Calculated properties

Crystal & Space group & Method & Result \\
\hline
tetragonal Nb4 Sb2 Si1 & I4/mcm & DFT (r2SCAN) & principal plasma energy ratio ħω_p,mid/ħω_p,max 0.68; integrated solar absorptance A$_{sol}$ of an optically flat surface 46 %; visible light transmittance of a film 10 nm thick 20 %; Q$_{LSP}$ (−ε′/ε″) at 532 nm 0.00; reflectance (532 nm) 53 %; reflectance difference between polarizations at 532 nm 4 points \\
delta-molybdenum mononitride & P6$_3$mc & r²SCAN+rVV10 & principal plasma energy ratio ħω_p,mid/ħω_p,max 0.95; integrated solar absorptance A$_{sol}$ of an optically flat surface 38 %; visible light transmittance of a film 10 nm thick 24 %; Q$_{LSP}$ (−ε′/ε″) at 633 nm 0.18; reflectance (633 nm) 58 %; reflectance difference between polarizations at 633 nm 14 points \\